Calculated properties

zinc blende GaAs, defect pair of Mg incorporated on the Ga sublattice and O incorporated on the As sublattice (Mg(Ga)–O(As)), minimum-energy configuration at every charge state
functional: HSE06
ε(−/2−) − Ev: 1.25 eV
pressure dependence of the (-1/-2) level above EV, d(ET − EV)/dP: -9 meV/GPa
pressure coefficient of the depth of the (-1/-2) charge transition level below the conduction band edge: 127 meV/GPa

amorphous In-Ga mixed oxide with a molar In-to-Ga ratio of 1:5, O atom (bonded to 1 In and 2 Ga; 3.10 Å from the defect) at interstitial H (charge -1; as a hydroxyl; nearest metals Ga at 2.5 Å, In at 2.7 Å, Ga at 2.7 Å, Ga at 2.9 Å and Ga at 2.9 Å)
functional: r²SCAN
remark: not checked against measurements; a learned potential made the glass; metals trap two of the electrons, and in HSE06 such forms are almost never as stable as charge +1; without the cell's charged background, about 0.2 eV higher per unit of positive charge; with the core hole its sign may differ
initial-state O 1s binding energy relative to the average for oxygen in the defect-free film: -0.18 eV
change in the atom's initial-state O 1s binding energy on introducing the defect: -0.06 eV

beta-Ga2O3 [C2/m], defect pair of S incorporated on the O sublattice and a Ga monovacancy (S(O)–V(Ga)), Ga site with 4 O neighbours at a mean 1.84 Å and O site with 3 Ga neighbours at a mean 1.87 Å, magnetic moment 1 μ_B at q = +2 and 0 μ_B at q = +1, metastable configuration at q = +1
functional: HISS + one-dimensional multiphonon theory with HSE06 coupling
remark: it has rearranged away from the named sites; one charge is never the lowest (negative U); the same atoms are lower as another defect; near or past the s-wave limit, so it only shows fast capture; such values missed their lab check badly, and real capture can be far faster
direct multiphonon electron capture cross-section at room temperature, charge state +2: 3.4e-12 cm²

sphalerite-type ZnS with Ca occupying 25% of the cation sublattice, relaxed lattice parameters and positions (zero stress), one Zn36Ca12S48 SQS, no configurational averaging
functional: r2SCAN+rVV10
remark: not checked against measurements
lattice parameter a: 5.554 Å

reaction WO(CH3)Cl3* + H* → WOCl3* + CH4* on the W(110) surface
functional: harmonic transition-state theory on RPBE//rev-vdW-DF2
remark: the barrier may be far too high, as the path may not begin at the reactant's lowest pose
log10 of the forward rate coefficient in s⁻¹ per surface site at 200 °C, for unit coverages of the reactants: -0.5
log10 of the forward rate coefficient in s⁻¹ per surface site at 300 °C, for unit coverages of the reactants: 2.0
log10 of the forward rate coefficient in s⁻¹ per surface site at 400 °C, for unit coverages of the reactants: 3.7
log10(k_rev/s⁻¹) at 300 °C, per site at unit coverages: -8.7

HfZrO4 [Pc], La on Zr's site next to Y on Zr's site, polar orthorhombic phase, Hf and Zr in alternate (001) planes, charge -1, spin 1/2, about C1 symmetry, nucleus: Zr with 7 O at 2.05 to 2.21 Å, 3.11 Å from the atom with the most spin
functional: DD-PBE0 on HSE06 geometries
remark: this charge is never the stable one; the isotropic part is numerically unsure by about 3 MHz; the isotropic part lacks core polarization
⁹¹Zr Fermi contact term A_iso: 4.41 MHz

Ti_i in amorphous HfAl2O5, q = +4, mean over supercells
functional: r²SCAN
remark: a learned potential made the glass
Bader charge of Ti at the transition state of migration: 2.28 e
M_tot at the migration TS: 0.0 μ_B
dNN(Ti) at the migration transition state: 1.77 Å
distortion energy of the amorphous matrix at the saddle point for migration: 11.04 eV

inverse spinel Zn2SnO4 [P4122], Ar at an interstitial site (Ar(i))
functional: DD-RSH-CAM
remark: the carriers may be the host's own; a lower state may be missing; the guest may have taken a host atom's site; a further charge may be stable; this method missed its lab check
highest stable charge q: 2 e

bare (101)-oriented anatase TiO2 substrate, ordered monolayer of the carboxylic acid C12H22O2 (R-COOH → RCOO* + H*, R = undec-10-enyl, H* on a surface anion)
functional: rev-vdW-DF2
remark: not checked against measurements; a small difference, which magnifies errors
energy change per molecule added on taking the packing density from 2.58 to 3.45 per nm² (negative if energy is released): -2.3 eV
energy change per molecule added on taking the packing density from 3.45 to 5.17 per nm² (negative if energy is released): -1.7 eV

α-cristobalite SiO2(101) with a single-silanol density of 4.9 nm⁻², reaction Ga-O-H* + SiH(NMe2)3 → Ga-O-SiH(NMe2)2* + HNMe2 (next cycle's ligand exchange; following O-H* + GaMe3 → O-GaMe2* + CH4 and then O-GaMe2* + H2O → O-GaMe(OH)* + CH4 and then O-GaMe(OH)* + H2O → O-Ga(OH)2* + CH4; the grafted Ga is bonded to one O and one OH of the surface), cell area 1.63 nm²
functional: r2SCAN+rVV10
remark: not checked against measurements; includes a rearrangement of the surface; the starting surface has a lower form
energy of adsorption of the unreacted species (exothermic taken as negative): -1.30 eV

ZrS2 monolayer on a polar CuInP2Se6 monolayer, (√3×√3)R30° on (1×1), polar layer strained to fit, with ZrS2 on its Cu-bearing face and its dipole pointing toward that face
functional: HSE06 on r2SCAN+rVV10 geometries
remark: not checked against measurements
VB offset (positive when the ZrS2 edge lies above the polar layer's): -1.052 eV
valence band maximum of ZrS2 relative to the vacuum level below the polar layer: -7.420 eV
conduction band offset of ZrS2 relative to the polar layer: -1.136 eV
conduction band edge Ec of ZrS2 with respect to the vacuum level beneath the polar layer: -5.392 eV

bulk La2O3 [P-3m1], etch reaction 1/2 La2O3(s) + 3 HCl(g) + CO(g) → LaCl3(CO)(g) + 1.5 H2O(g)
functional: rev-vdW-DF2//r2SCAN+rVV10
remark: only r2SCAN+rVV10 has a lab check's verdict
overall reaction energy per atom removed: 0.03 eV

reaction Hf(N(CH3)2)2CpN* + H* → Hf(N(CH3)2)CpN* + HN(CH3)2* on Hf/N-terminated HfN(100)
functional: rev-vdW-DF2
remark: a much lower path may exist
transition-state Hf–N bond length for the bond being broken: 3.56 Å
nitrogen-hydrogen distance in the activated complex (bond being formed): 1.41 Å
ν‡ (magnitude of the imaginary frequency, fixed slab): 662 cm-1
net adsorbate charge at the transition state from Bader analysis: -0.99 e
zero-point vibrational energy correction to the forward reaction barrier: 0.00 eV

hexagonal GaN, defect pair of F incorporated on the N sublattice and Fe incorporated on the Ga sublattice (F(N)–Fe(Ga)), charge +1, spin 2, about Cs symmetry, nucleus: Ga with 4 N at 1.92 to 1.96 Å, 3.21 Å from the atom with the most spin, mean of 2 alike
functional: DD-PBE0 on HSE06 geometries
⁶⁹Ga nuclear quadrupole coupling eQV_zz/h: 6.06 MHz
Voronoi atomic spin population ρ: 0.009 electrons

amorphous In-Zn mixed oxide with a molar In-to-Zn ratio of 5:1, O atom (of a hydroxyl; neighbours In at 2.12 Å (which has 5 O), In at 2.21 Å (6 O); H at 0.993 Å; 0.99 Å from the defect) at interstitial H (charge +1; as a hydroxyl; nearest metals In at 2.6 Å, In at 2.7 Å, In at 2.8 Å, In at 2.9 Å and In at 3.1 Å), broadening = 1 eV, energy calibrated to expt. ZnO peak
functional: r2SCAN with half a core hole
remark: not checked against measurements; a learned potential made the glass
X-ray absorption cross-section σ at O K-edge peak 1 of 3: 0.70 Mb
σ_abs at O K-edge peak 2 of 3: 1.44 Mb
O K-edge XANES peak cross-section (peak 3 of 3): 0.43 Mb

a Si dangling bond (backed by two O and one Si) near the interface of SiO2 on Si(110), 1.4 Å into the amorphous SiO2 from interface 1, total charge 0, reaction: Si-H + HCl → Si-Cl + H2
functional: r2SCAN+rVV10
remark: one path at one site in one model; not checked against measurements
E_rel of the initial state (ref. charge-neutral passivated site alone and free HCl): 0.03 eV
ΔETS relative to a lone neutral passivated DB and HCl gas: 1.30 eV
reaction energy referenced to isolated reactants, with the products fully separated: -0.64 eV